Calculated properties

monoclinic CaO4Sr (P2/c, no. 13) was studied in r²SCAN, where its magnetic moment equals 0.0 μB/atom.
V11S21 (R-3) was studied in r²SCAN, where its bulk modulus equals 37 GPa.
Hg3(BF4)AsS (P3m1) was studied in r2SCAN+rVV10, where its density equals 6.99 g/cm³, its energy above competing phases equals -72 meV/atom and its cohesive energy equals 3.48 eV/atom.
A (001) slab of triclinic calcium pyroarsenate (Ca2As2O7) (P-1, no. 2) was studied in r²SCAN, where its surface energy equals 0.7 J/m2.
Within r²SCAN, monoclinic HfO2Se2Zr (P21, no. 4) is found to have a formation energy of -2.6 eV/atom.
Within r²SCAN, tetragonal Al2Fe3NO2 (I-4m2, no. 119) is found to have a formation energy of -1.4 eV/atom.
hexagonal Au2N2Ta3 (P63/mmc, no. 194) was studied in r²SCAN, where its density equals 16.64 g/cm³, its energy above competing phases equals 159 meV/atom, its cohesive energy equals 6.43 eV/atom and its states at Fermi level equals 0.48 per eV per atom.
tetragonal BaCsIn2Ru8Sn5Ta3 (P-4m2, no. 115) was studied in r2SCAN+rVV10 (remark: the magnetic order is undecided), where its magnetic moment equals 0.0 μB/atom.